First-principles data

Crystal; Symmetry; System; Method; Remark; Maximum zone-center phonon frequency (no LO-TO splitting) [cm⁻¹]
WC-type VN; P-6m2; +3% strain applied along the [1-100] axis; GFN1-xTB (tight binding); without LO-TO splitting; 393